## Ti3MoSi4 (Pm)
DFT-LDA results
density of states within about 0.4 eV of the Fermi level: 0.591 states/eV per atom